r2SCAN gives the (101) surface of PdFe4Hf5 [P4/mmm] (9.1 Å slab) (remark: doubtful) an average DOS within approximately ±0.2 eV of the Fermi level of 0.673 states/eV per atom, a spin polarization near the Fermi level of -33.32 % and a largest local spin magnetic moment μ_spin of 2.012 Bohr magnetons.

r2SCAN predicts that the (11-20) surface of Sn2InPd2Au [P-3m1] (9.1 Å slab) has an average DOS within approximately ±0.2 eV of the Fermi level of 0.404 states/eV per atom.